Calculated properties

r2SCAN-D4//ωB97X-D3(BJ) gives the electron-induced dipolar dissociation of gaseous ReO(OH) into ReO⁺ and OH⁻ (remark: not checked against measurements; a ground state's spin is unsure) a thermodynamic threshold energy at 0 K of 11.86 eV.
PBE0-D3(BJ)//ωB97X-D3(BJ) gives the gas-phase dissociative ionization e⁻ + WF3(OH) → WF3 + OH⁺ + 2 e⁻ (remark: not checked against measurements; a ground state's spin is unsure) a thermodynamic threshold energy at 0 K of 17.32 eV.
B2GP-PLYP-D3(BJ)//ωB97X-D3(BJ) gives the gas-phase dissociative electron attachment e⁻ + InMeCl2 → InMeCl⁻ + Cl (remark: not checked against measurements) a thermodynamic threshold energy at 0 K of 1.78 eV.
ωB97M-V//ωB97X-D3(BJ) gives F atom elimination from CHF₂CF₂CHF₂ upon gas-phase electron capture to leave the CHF₂CFCHF₂⁻ anion (parent molecule: 1,1,2,2,3,3-hexafluoropropane) (remark: not checked against measurements) a thermodynamic threshold energy at 0 K of 2.97 eV.
CCSD(T)//ωB97X-D3(BJ) gives the gas-phase dissociative ionization e⁻ + Hdmae → dmae⁺ (rearranged) + H + 2 e⁻ (parent molecule: 2-dimethylaminoethanol, dmae: 2-dimethylaminoethoxyl radical) a thermodynamic threshold energy at 0 K of 9.25 eV.
CCSD(T)//ωB97X-D3(BJ) gives the electron-induced loss of a singly charged chlorine cation from gas-phase MoCl₃Br₂ leaving neutral MoCl₂Br₂ and 2 free electrons (remark: not checked against measurements; some of this molecule's thresholds have a large triples correction) a thermodynamic threshold energy at 0 K of 14.76 eV.
r2SCAN-D4//ωB97X-D3(BJ) gives the gas-phase dissociative ionization e⁻ + Ru(EtCp)Et(CO) → Ru(EtCp)(CO) + C2H5⁺ + 2 e⁻ (remark: not checked against measurements) a thermodynamic threshold energy at 0 K of 11.11 eV.
ωB97M-V//ωB97X-D3(BJ) predicts that the gas-phase dissociative ionization e⁻ + cyclohexanone → C6H9O⁺ (SMILES O=C1[CH]CCCC1) (rearranged) + H + 2 e⁻ has a thermodynamic threshold energy at 0 K of 11.33 eV.